Computed values

1. low-density a-InGaZnO₄ (ρ = 5.24 g/cm³), O atom (neighbours Ga at 1.83 Å (which has 3 O), In at 2.15 Å (5 O), In at 2.17 Å (5 O); 2.78 Å from the defect) at an O vacancy (charge +1; the missing O was bonded to 2 Ga and 2 Zn; nearest metals Ga at 1.7 Å, Zn at 2.1 Å, Zn at 2.3 Å, Ga at 2.6 Å and Zn at 3.5 Å): LAK on r2SCAN geometries (remark: a learned potential made the glass; the structure isn't a minimum in HSE06; this form is never the stable one in HSE06) l = 0 component of the spin population in the atom's PAW augmentation sphere 0.007 electrons, n_p↑ − n_p↓ within the atomic PAW sphere 0.056 electrons
2. gaseous TaMeCl4, name: tetrachloro(methyl)tantalum: ωB97M-V//ωB97X-D3(BJ) (remark: not checked against measurements) ionization energy without geometry relaxation 10.95 eV, first adiabatic ionization energy 9.13 eV, VEA 2.03 eV, EA_ad 2.33 eV, vertical electron detachment energy of the anion 2.61 eV